DFT results

La2Pd4Ga3Al3 (P6/mmm), +2% biaxial strain in the (10-10) plane; PET-OMat-S (machine-learned potential); atomic volume 19 A^3/atom
W$_3$CP$_2$ (#155); PBE; atomic volume 13 A^3/atom
Al$_2$NP (#160), +2% (0001) biaxial strain; r2SCAN+rVV10; atomic volume 15 A^3/atom
hafnium molybdenum nitride (HfMoN$_2$) (#187); PET-OMAD-S (machine-learned potential); atomic volume 12 A^3/atom